Computed values

CH$_3$CH$_2$OH(ads) → CH$_3$CHOH(ads) + H(ads) on Mo(110) at a N(CH$_3$)$_2$ precoverage of 4.5 nm⁻², 1.12 nm² cell by harmonic transition-state theory on RPBE//rev-vdW-DF2 (remark: the layer rearranges into a higher form than its reference, and a lower one may exist) → log10 of the backward rate constant in s⁻¹ (300 °C, per site at unit coverages) 8.8, log10 of the reaction probability per collision from the gas (300 °C, if the layer doesn't block it) -18.8